Formula, Case, Method, Remark, Result
Si₀.₅Ge₀.₅(100)(2×1) surface with one hydrogen atom bonded to each end of every dimer, "surface Si atom (bonded to 2 Si and Ge, and to O of the adsorbate; 1.0 Å below the adsorbate-free surface's top heavy atom) beside reacted MoO2Cl2 (split into Cl2HMoO (with H from the slab, on Ge) and O (on Si)), at a coverage of 0.82/nm²", HSE06 ΔSCF on r2SCAN+rVV10 geometries, "its lab check passed, but had no case like this; one random arrangement of the alloy; other products may be lower", "core-level Si 2p3/2 binding energy (from the vacuum level of the adsorbate-free surface, calibrated to one measured line) 104.68 eV; core-level Si 2p3/2 binding-energy shift (relative to the substrate's own line) 0.68 eV"
α-cristobalite SiO₂(101) slab with single (Q3) silanols at a coverage of 4.9 nm⁻², "Si atom (in C2H7OSi; bonded to O and 2 C, and to O of the surface) of the adsorbed product of the step O-SiMe2(NMe2)* + H2O → O-SiMe2(OH)* + HNMe2 (earlier: SiMe2(NMe2)2 binds at O-H and loses NMe2 as HNMe2), at a coverage of 0.61/nm²", HSE06 ΔSCF on r2SCAN+rVV10 geometries, "its lab check passed, but had no case like this; the product may have lower forms", "core-level Si 2p3/2 binding energy (from the vacuum level of the adsorbate-free surface, calibrated to one measured line) 107.28 eV; core-level Si 2p3/2 binding-energy shift (relative to the substrate's own line) -1.41 eV"
Cl-covered Si(100)-p(2×1) with all dimers doubly occupied (one Cl per dimer Si), "Si atom (in SiH3; bonded to 3 H, and to Cl of the surface) of reacted Si2H6 (split into ClH3Si (with Cl from the slab, with no bond to the surface) and SiH3 (on Si)), at a coverage of 0.85/nm²", PBEsol ΔSCF on r2SCAN+rVV10 geometries, "its lab check passed, but had no case like this; other products may be lower", "core-level Si 2p3/2 binding energy (from the vacuum level of the adsorbate-free surface, calibrated to one measured line) 106.67 eV; core-level Si 2p3/2 binding-energy shift (relative to the substrate's own line) 1.66 eV"
"bare CoSi2(111), ending in a Si-Co-Si trilayer", "surface Si atom (bonded to 3 Co and 2 Si, and to O of the adsorbate; level with the adsorbate-free surface's top heavy atom) beside reacted SOCl2 (split into OS (on Co and Si) and 2 × Cl (on Co and Si)), coverage 0.91 per nm²", r2SCAN ΔSCF on r2SCAN+rVV10 geometries, "its lab check passed, but had no case like this; other products may be lower", "core-level Si 2p3/2 binding energy (from the Fermi level, calibrated to one measured line) 99.77 eV; core-level Si 2p3/2 binding-energy shift (relative to the substrate's own line) 0.38 eV; initial-state part of the Si 2p3/2 shift (relative to the substrate's own line) 0.31 eV; final-state (screening) part of the Si 2p3/2 shift (relative to the substrate's own line) 0.07 eV"
amorphous HfO₂ with 6.7 OH groups/nm², "Si atom (bonded to 4 F, and to 2 O of the surface) of intact adsorbed SiF4, at a coverage of 0.84/nm²", r2SCAN ΔSCF on r2SCAN+rVV10 geometries, "its lab check passed, but had no case like this; one small patch, and a learned potential made the glass", "core-level Si 2p3/2 binding energy (from the vacuum level of the adsorbate-free surface, calibrated to one measured line) 108.00 eV"
"NiSi(010) (clean surface, Pnma indexing, b = shortest axis)", "surface Si atom (bonded to 4 Ni and Si, and to O of the adsorbate; 0.1 Å below the adsorbate-free surface's top heavy atom; one of 2 alike) beside intact adsorbed acetylacetone (enol), at a coverage of 0.89/nm²", PBEsol ΔSCF on r2SCAN+rVV10 geometries, "its lab check passed, but had no case like this; the thin slab distorts; the surface is metastable, as it has a lower form", "core-level Si 2p3/2 binding energy (from the Fermi level, calibrated to one measured line) 100.16 eV; core-level Si 2p3/2 binding-energy shift (relative to the substrate's own line) 0.40 eV"
bare (0001)-oriented β-Si₃N₄ surface, "surface Si atom (bonded to 3 N, and to C of the adsorbate; 0.3 Å below the adsorbate-free surface's top heavy atom) beside intact adsorbed acetylacetone (enol), at a coverage of 0.67/nm²", r2SCAN ΔSCF on r2SCAN+rVV10 geometries, "its lab check passed, but had no case like this; the surface is metastable, as it has a lower form; at best metastable, as a reacted form is lower", "core-level Si 2p3/2 binding energy (from the vacuum level of the adsorbate-free surface, calibrated to one measured line) 106.74 eV; core-level Si 2p3/2 binding-energy shift (relative to the substrate's own line) -0.07 eV; initial-state part of the Si 2p3/2 shift (relative to the substrate's own line) 0.05 eV; final-state (screening) part of the Si 2p3/2 shift (relative to the substrate's own line) -0.12 eV"
OH-terminated m-ZrO₂(1̄11) (4.5 bridging OH nm⁻²), "Si atom (in C3H7Cl2Si; bonded to C and 2 Cl, and to 2 O of the surface) of reacted Si(nPr)Cl3 (split into C3H7Cl2Si (on O and Zr) and Cl (on Zr)), at a coverage of 0.75/nm²", PBEsol ΔSCF on r2SCAN+rVV10 geometries, "its lab check passed, but had no case like this; other products may be lower", "core-level Si 2p3/2 binding energy (from the vacuum level of the adsorbate-free surface, calibrated to one measured line) 107.09 eV"
clean Mo(110), "Si atom (bonded to H, and to 3 Mo of the surface) of intact adsorbed Si2H6, at a coverage of 0.89/nm²", RPBE ΔSCF on r2SCAN+rVV10 geometries, "its lab check passed, but had no case like this; partly dissociated, with a bond stretched by over 18%; at best metastable, as a reacted form is lower", "core-level Si 2p3/2 binding energy (from the Fermi level, calibrated to one measured line) 99.92 eV"
Ru(0001)-(2×2) with 0.25 ML of O in hcp sites, "Si atom (in HISi; bonded to H and I, and to O and Ru of the surface) of reacted SiH2I2 (split into HISi (on O and Ru), H (on Ru) and I (on Ru)), at a coverage of 0.99/nm²", r2SCAN ΔSCF on r2SCAN+rVV10 geometries, "its lab check passed, but had no case like this; other products may be lower", "core-level Si 2p3/2 binding energy (from the Fermi level, calibrated to one measured line) 100.03 eV"
gaseous disilane (Si2H6), "Si atom (bonded to 3 H and Si; one of 2 alike), in the isolated-molecule limit", RPBE ΔSCF on r2SCAN+rVV10 geometries, -, "core-level Si 2p3/2 binding energy (from the vacuum level, calibrated to one measured line) 106.57 eV; core-level Si 2p3/2 binding-energy shift (relative to Si bonded to 4 H in gaseous SiH4) -0.53 eV"
gaseous silicon dichloride (SiCl2), "Si atom (bonded to 2 Cl), in the isolated-molecule limit", RPBE ΔSCF on r2SCAN+rVV10 geometries, -, "core-level Si 2p3/2 binding energy (from the vacuum level, calibrated to one measured line) 109.07 eV; core-level Si 2p3/2 binding-energy shift (relative to Si bonded to 4 H in gaseous SiH4) 1.97 eV"
amorphous Al₂O₃ with 7.2 OH groups/nm², "Si atom (bonded to N and 3 C) of intact adsorbed SiMe3(NMe2), at a coverage of 0.90/nm²", PBEsol ΔSCF on r2SCAN+rVV10 geometries, "its lab check passed, but had no case like this; one small patch, and a learned potential made the glass; the surface is metastable, as it has a lower form", "core-level Si 2p3/2 binding energy (from the vacuum level of the adsorbate-free surface, calibrated to one measured line) 106.25 eV"
bare non-crystalline InGaZnO₄, "Si atom (in H2ISi; bonded to 2 H and I, and to O of the surface) of reacted SiH2I2 (split into H2ISi (on O) and I (on Zn)), at a coverage of 0.86/nm²", HSE06 ΔSCF on r2SCAN+rVV10 geometries, "its lab check passed, but had no case like this; one small patch, and a learned potential made the glass; other products may be lower", "core-level Si 2p3/2 binding energy (from the vacuum level of the adsorbate-free surface, calibrated to one measured line) 107.41 eV"
gaseous tetramethoxysilane (Si(OMe)4), "Si atom (bonded to 4 O), in the isolated-molecule limit", RPBE ΔSCF on r2SCAN+rVV10 geometries, -, "core-level Si 2p3/2 binding energy (from the vacuum level, calibrated to one measured line) 107.56 eV; core-level Si 2p3/2 binding-energy shift (relative to Si bonded to 4 H in gaseous SiH4) 0.46 eV"
bare C54-TiSi2(001), "surface Si atom (bonded to 2 Si and 4 Ti, and to Si of the adsorbate; level with the adsorbate-free surface's top heavy atom) beside intact adsorbed Si2H6, coverage 0.64 per nm²", r2SCAN ΔSCF on r2SCAN+rVV10 geometries, "its lab check passed, but had no case like this; the thin slab distorts; the surface is metastable, as it has a lower form; partly dissociated, with a bond stretched by over 18%; at best metastable, as a reacted form is lower", "core-level Si 2p3/2 binding energy (from the Fermi level, calibrated to one measured line) 99.05 eV; core-level Si 2p3/2 binding-energy shift (relative to the substrate's own line) 0.07 eV; initial-state part of the Si 2p3/2 shift (relative to the substrate's own line) 0.13 eV; final-state (screening) part of the Si 2p3/2 shift (relative to the substrate's own line) -0.06 eV"
bare Cu(111), "Si atom (bonded to 3 H and N) of intact adsorbed trisilylamine, coverage 1.14 per nm²", PBEsol ΔSCF on r2SCAN+rVV10 geometries, "its lab check passed, but had no case like this", "core-level Si 2p3/2 binding energy (from the Fermi level, calibrated to one measured line) 100.99 eV"
bare AlN(101̄0) surface, "Si atom (in C3H9Si; bonded to 3 C, and to N of the surface) of the adsorbed product of the step SiMe3(NMe2) → SiMe3* + NMe2*, at a coverage of 1.08/nm²", r2SCAN ΔSCF on r2SCAN+rVV10 geometries, "its lab check passed, but had no case like this; the product may have lower forms", "core-level Si 2p3/2 binding energy (from the vacuum level of the adsorbate-free surface, calibrated to one measured line) 105.76 eV"
bare TiN(100) surface, "Si atom (in Cl3Si; bonded to 3 Cl, and to Ti of the surface) of reacted SiCl4 (split into Cl3Si (on Ti) and Cl (on Ti)), at a coverage of 0.86/nm²", RPBE ΔSCF on r2SCAN+rVV10 geometries, "its lab check passed, but had no case like this; other products may be lower", "core-level Si 2p3/2 binding energy (from the Fermi level, calibrated to one measured line) 101.81 eV"